Computed values

When AuBiS2 (R-3m) is calculated with GW (G0W0@HSE06), the computed direct band gap is 2.325 eV.
When InGa₂PAs₂ (I4̄m2) is calculated with vdW-DF3-opt1, the computed direct band gap is 0.176 eV.
When Mg₂Zn₃O₅ (I4/mmm) (+2% biaxial strain parallel to (001)) is calculated with r2SCAN, the computed direct band gap is 3.350 eV. As measured, Zn0.6Mg0.4O (alloy, wurtzite, P63mc) has an optical gap of 4.35 eV (film, 298 K, direct-gap plot, excitonic edge, barrier layer, optical transmittance).
We ran r2SCAN on Cd₂Hg₃Te₅ (R3m) (-3% biaxial strain parallel to (0001)) (remark: doubtful: the gap is so narrow that the bands may be crossed or inverted) and found that its computed direct band gap is 0.037 eV.
We ran optPBE-vdW on MgCdS₂ (I4̄2d) and found that its computed direct band gap is 2.108 eV.
When aluminium arsenate (I4̄) (+3% biaxial strain parallel to (001)) is calculated with DD-r2SCANH, the computed direct band gap is 9.377 eV.
When Sr₃SbBr₃ (Pm3̄m) is calculated with HISS, the computed direct band gap is 2.527 eV, the orientationally averaged effective hole mass (harmonic average) is 0.376 m_0, the G_VRH is 17.98 GPa, the E_VRH is 44.49 GPa, the elastic stiffness constant C11 is 68.44 GPa and the elastic stiffness constant C12 is 8.07 GPa.
When Na₂CaSbH (P4/mmm) is calculated with HSE06, the computed direct band gap is 2.165 eV.